[r2SCAN] RuSi (Pm-3m), under [100] uniaxial compressive stress: min. phonon freq. (8% compressive strain, small-supercell q-points, excl. Γ acoustic modes, imaginary if < 0) = 3.17 THz
[r2SCAN] ZnS (P63mc), wurtzite-type, stretched along [0001] with transverse and shear stresses relaxed to zero: lowest phonon frequency at 12.5% tensile strain (small-supercell wavevectors, translational modes excluded, negative if imaginary) = 1.74 THz